First-principles data

We ran r2SCAN on tetragonal BaPd2Ge2 (I4/mmm, no. 139) and found that its PDOS(EF) of barium 5d orbitals per eV per atom of Ba is 0.51, its PDOS(EF) of palladium 4d orbitals per eV per atom of Pd is 0.34, its PDOS(EF) of germanium 4s orbitals per eV per atom of Ge is 0.055 and its PDOS(EF) of germanium 4p orbitals per eV per atom of Ge is 0.61. When Cs2RbAs (P63/mmc) is calculated with HSE06, the calculated energy band gap is 0.49 eV. When orthorhombic Mg14ZrSn (Amm2, no. 38) is calculated with r2SCAN, the B0 is 46 GPa. We ran r2SCAN+rVV10 on triclinic Rb8CmO6 (P-1, no. 2) and found that its mh* (18° from b*) is 8.2 m0, its hole band mass in a direction inclined at 21° to [100] is 16 m0 and its mh at 17° to [001] is 41 m0.